Computed values

Na3SbSe3 in P213 / DFT (r2SCAN) / calculated E_g^dir 2.45 eV